Computed values

* InGaZnO$_4$ in a low-density amorphous state at 4.75 g/cm³, O atom (neighbours Ga at 1.88 Å (which has 4 O), In at 2.03 Å (5 O), In at 2.11 Å (3 O); 3.15 Å from the defect) at an O vacancy (charge 0; the missing O was bonded to 1 In and 2 Ga; nearest metals In at 1.6 Å, Ga at 1.6 Å, Ga at 2.5 Å, Ga at 3.3 Å and Ga at 3.6 Å): r2SCAN (remark: not checked against measurements; a learned potential made the glass; includes a lasting rearrangement of the glass; with the core hole its sign may differ) initial-state oxygen 1s core-electron binding energy minus its mean value in the film without defects -0.37 eV, initial-state contribution to the O 1s binding energy shift, referenced to the same atom with no defect present -0.81 eV